Computed values

AlInCdO4 in R3m by DFT-PBEsol -> hole mass (harmonic mean over directions) 2.734 m_e
Ti in Cmcm by DFT-PBE -> density of states within about 0.4 eV of the Fermi level 1.259 states/eV per atom
AlGa2P3 in P-1, neutral Al_i center, periodic cell with 24 atoms by DFT (r2SCAN) -> theoretical gap between filled and empty levels 0.000 eV
CrMoN2 in P63/mmc by DFT-PBE (remark: doubtful; without LO-TO splitting) -> highest zone-center phonon frequency 628 cm-1
CuPt-ordered GaInAs2 in R3m, neutral V_In center, periodic cell with 28 atoms by DFT (r2SCAN) -> mean outward shift of the defect site's first shell of neighbours -0.353 Å, largest shift of a host atom 0.434 Å
CuIr in P4/mmm by DFT-PBEsol -> volume 13 Å³/atom
GaMn in P213 by DFT-PBEsol -> density of states within about 0.2 eV of the Fermi level 0.878 states/eV per atom, spin polarisation near the Fermi level -24.71 %, largest spin moment on one atom 2.036 μB
RuIr3Ni2Si3 in P3m1, Ag substituting for Ir (next to 3 Ni, 1 Ru and 6 Si), 1 in 12 by DFT (r2SCAN) -> density of states within about 0.4 eV of the Fermi level 0.653 states/eV per atom
CaWO4 in I41/a, (001) surface, 11.5 Å film by DFT-PBEsol -> electron affinity 3.6 eV
4H-ZnS in P63mc, P substituting for S (site 2 of 2), 1 in 16 by DFT-PBE (remark: doubtful: the moment doesn't fit the electron count, so bands are partly filled on this k-mesh) -> net spin moment of the cell 0.556 μB, largest spin moment on one atom 0.266 μB
MoSeTe in R3m, two-dimensional (2D) nanosheet, 4 ML by WC (remark: doubtful: the k-points may have missed a band edge, or a crossing of bands) -> electron affinity 3.5 eV
monoclinic WNiO4, neutral W_Ni center, periodic cell with 24 atoms by DFT (r2SCAN) (remark: not the ground state) -> net spin moment of the cell 7.97 μB
RuPd2Bi3 in R-3c by rev-vdW-DF2 -> density of states within about 0.4 eV of the Fermi level 0.614 states/eV per atom
Al2AsSb in P3m1 by DFT-PBE -> mean electron effective mass 0.10 m_e
MoHfSi (001) in Pnma, 4.1 Å thick film by DFT-PBEsol -> work function 4.4 eV
MgO (001) in Pm-3n, 6.6 Å thick film by MACE-MPA-0 (machine-learned potential) -> surface energy 2.1 J/m2; vs measured: MgO (Fm-3m): surface energy 1.2 J/m² ((001) face, extrapolated to 0 K, cleavage or contact angle)